- BiAlO3 (11-20)/Ta2O5 (100): r2SCAN+rVV10 with HSE06 band edges Ev(BiAlO3) - Ev(Ta2O5) 0.62 eV